With r2SCAN + transition-state theory, we obtain for an O vacancy holding one H in amorphous In-Ga-Zn oxide (In:Ga:Zn = 4:2:3) (mean over sites) (remark: a learned potential made the glass; not checked against measurements; in r2SCAN it would probably ionise first at some sites) a common logarithm of the jump frequency in s⁻¹ for the lowest-barrier H migration step among metal cations, charge state +1, at 100 °C of -10.4, a common logarithm of the jump frequency in s⁻¹ for the lowest-barrier H migration step among metal cations, charge state +1, at 250 °C of -3.6 and a common logarithm of the jump frequency in s⁻¹ for the lowest-barrier H migration step among metal cations, charge state +1, at 400 °C of 0.1. Calculations on V_O + 1H defect complex in a-InGaZnO4 (270 K/ps quench) (mean value over the sites) with HSE06 + transition-state theory with r2SCAN prefactors (remark: a learned potential made the glass; not checked against measurements; in r2SCAN it would probably ionise first at some sites) yield a common logarithm of the jump frequency in s⁻¹ for the lowest-barrier H migration step among metal cations, charge state +1, at 100 °C of -6.0, a common logarithm of the jump frequency in s⁻¹ for the lowest-barrier H migration step among metal cations, charge state +1, at 250 °C of -0.4 and a common logarithm of the jump frequency in s⁻¹ for the lowest-barrier H migration step among metal cations, charge state +1, at 400 °C of 2.7. With HSE06 + transition-state theory with r2SCAN prefactors, we obtain for an O vacancy holding two H in amorphous In-Zn oxide (In:Zn = 1:3) (mean value over the sites) (remark: a learned potential made the glass; not checked against measurements; in r2SCAN it would probably ionise first at some sites; a larger cell would probably lower r2SCAN's barrier at some sites) a log10 rate constant (s⁻¹) for the lowest-barrier conversion of two metal-bound H into one metal-bound H and a hydroxyl, q = 0, T = 100 °C of -2.9, a log10 rate constant (s⁻¹) for the lowest-barrier conversion of two metal-bound H into one metal-bound H and a hydroxyl, q = 0, T = 250 °C of 1.6 and a log10 rate constant (s⁻¹) for the lowest-barrier conversion of two metal-bound H into one metal-bound H and a hydroxyl, q = 0, T = 400 °C of 4.2. With HSE06 + transition-state theory with r2SCAN prefactors, we obtain for an O vacancy holding two H in amorphous In-Ga oxide (In:Ga = 3:1) (mean over sites) (remark: a learned potential made the glass; not checked against measurements; in r2SCAN it would probably ionise first at some sites) a common logarithm of the jump frequency in s⁻¹ for the lowest-barrier H migration step among metal cations, charge state 0, at 100 °C of 2.9, a common logarithm of the jump frequency in s⁻¹ for the lowest-barrier H migration step among metal cations, charge state 0, at 250 °C of 5.8 and a common logarithm of the jump frequency in s⁻¹ for the lowest-barrier H migration step among metal cations, charge state 0, at 400 °C of 7.5. With HSE06 + transition-state theory with r2SCAN prefactors, we obtain for an O vacancy filled by one H in amorphous In-Ga-Zn oxide, In:Ga:Zn atomic ratio 2:1:1 (mean value over the sites) (remark: a learned potential made the glass; not checked against measurements) a common logarithm of the jump frequency in s⁻¹ for the lowest-barrier H migration step among metal cations, charge state +1, at 100 °C of -9.9, a common logarithm of the jump frequency in s⁻¹ for the lowest-barrier H migration step among metal cations, charge state +1, at 250 °C of -3.3 and a common logarithm of the jump frequency in s⁻¹ for the lowest-barrier H migration step among metal cations, charge state +1, at 400 °C of 0.4. With HISS + transition-state theory with r2SCAN prefactors, we obtain for an O vacancy holding one H in amorphous In-Ga-Zn oxide (In:Ga:Zn = 10:1:1) (mean over sites) (remark: a learned potential made the glass; not checked against measurements; in r2SCAN it would probably ionise first at some sites) a lg(k/s⁻¹) at 100 °C of the lowest-barrier reaction turning metal-bound H into hydroxyl, q = +1 of -3.6, a lg(k/s⁻¹) at 250 °C of the lowest-barrier reaction turning metal-bound H into hydroxyl, q = +1 of 1.2 and a lg(k/s⁻¹) at 400 °C of the lowest-barrier reaction turning metal-bound H into hydroxyl, q = +1 of 3.9. With DD-PBE0 + transition-state theory with r2SCAN prefactors, we obtain for two H at a single O vacancy site in amorphous In Ga Zn oxide with In, Ga and Zn in the atomic ratio 3:1:2 (mean value over the sites) (remark: a learned potential made the glass; not checked against measurements; in r2SCAN it would probably ionise first at some sites) a common logarithm of the jump frequency in s⁻¹ for the lowest-barrier H migration step among metal cations, charge state 0, at 100 °C of 2.7, a common logarithm of the jump frequency in s⁻¹ for the lowest-barrier H migration step among metal cations, charge state 0, at 250 °C of 5.5 and a common logarithm of the jump frequency in s⁻¹ for the lowest-barrier H migration step among metal cations, charge state 0, at 400 °C of 7.1. With r2SCAN + transition-state theory, we obtain for an O vacancy holding two H in amorphous In-Zn oxide (In:Zn = 1:5) (mean over sites) (remark: a learned potential made the glass; not checked against measurements; in r2SCAN it would probably ionise first at some sites) a common logarithm of the jump frequency in s⁻¹ for the lowest-barrier H migration step among metal cations, charge state 0, at 100 °C of 2.5, a common logarithm of the jump frequency in s⁻¹ for the lowest-barrier H migration step among metal cations, charge state 0, at 250 °C of 5.7 and a common logarithm of the jump frequency in s⁻¹ for the lowest-barrier H migration step among metal cations, charge state 0, at 400 °C of 7.5. Calculations on V_O in amorphous In-Ga-Zn-O (In:Ga:Zn = 3:2:1 at. ratio) (mean value over the sites) with HSE06 + transition-state theory with r2SCAN prefactors (remark: a learned potential made the glass; not checked against measurements) yield a base-10 logarithm of the transition-state-theory rate (per second) for the lowest-barrier vacancy hop, q = +2, 100 °C of 4.4, a base-10 logarithm of the transition-state-theory rate (per second) for the lowest-barrier vacancy hop, q = +2, 250 °C of 6.7 and a base-10 logarithm of the transition-state-theory rate (per second) for the lowest-barrier vacancy hop, q = +2, 400 °C of 8.2. Calculations on H_i in a-In-Ga-Zn-O (In:Ga:Zn = 1:2:1) (mean value over the sites) with HISS + transition-state theory with r2SCAN prefactors (remark: a learned potential made the glass; not checked against measurements; in r2SCAN it would probably ionise first at some sites) yield a common logarithm of the jump frequency in s⁻¹ for the lowest-barrier H migration step among metal cations, charge state -1, at 100 °C of 0.5, a common logarithm of the jump frequency in s⁻¹ for the lowest-barrier H migration step among metal cations, charge state -1, at 250 °C of 4.1 and a common logarithm of the jump frequency in s⁻¹ for the lowest-barrier H migration step among metal cations, charge state -1, at 400 °C of 6.1. Calculations on interstitial H in amorphous In-Ga-Zn oxide (In:Ga:Zn = 1:4:1) (mean over sites) with HSE06 + transition-state theory with r2SCAN prefactors (remark: a learned potential made the glass; not checked against measurements; in r2SCAN it would probably ionise first at some sites; a larger cell would probably lower r2SCAN's barrier at some sites) yield a lg(k/s⁻¹) at 100 °C of the lowest-barrier reaction turning metal-bound H into hydroxyl, q = -1 of -2.1, a lg(k/s⁻¹) at 250 °C of the lowest-barrier reaction turning metal-bound H into hydroxyl, q = -1 of 2.4 and a lg(k/s⁻¹) at 400 °C of the lowest-barrier reaction turning metal-bound H into hydroxyl, q = -1 of 4.8. Calculations on an O vacancy filled by one H in amorphous In-Ga-Zn oxide, In:Ga:Zn atomic ratio 5:1:3 (mean value over the sites) with HSE06 + transition-state theory with r2SCAN prefactors (remark: a learned potential made the glass; not checked against measurements; in r2SCAN it would probably ionise first at some sites) yield a lg(k/s⁻¹) at 100 °C of the lowest-barrier reaction turning metal-bound H into hydroxyl, q = +1 of -3.1, a lg(k/s⁻¹) at 250 °C of the lowest-barrier reaction turning metal-bound H into hydroxyl, q = +1 of 1.5 and a lg(k/s⁻¹) at 400 °C of the lowest-barrier reaction turning metal-bound H into hydroxyl, q = +1 of 4.1.